DFT results

Compound & Symmetry & Case & Theory & Remark & Result \\
\hline
a-SiO$_{2}$ with 2.1 OSi(CH3)3 and 2.1 OH per nm² & - & one impact of a neutral 25 eV Ar atom, incident at 0° to the surface normal, trajectory 1.65 Å from H (height 1.5 Å above the top) and 0.92 Å from O (depth 1.2 Å below the top), 0 K slab & r2SCAN molecular dynamics & one trajectory, not a mean; a learned potential made the glass & greatest depth of the Ar (below the host's highest atom, negative above it) 3.60 Å; closest approach of the projectile to any C atom 2.65 Å; closest approach of the projectile to any H atom 1.84 Å; closest approach of the projectile to any O atom 1.77 Å; closest approach of the projectile to any Si atom 2.26 Å \\
W & Pm-3n & dissolved Be & PBEsol on r2SCAN geometries & the same calculation in r2SCAN missed its lab check & equilibrium activation energy of diffusion as an interstitial, from its most stable site 2.95 eV \\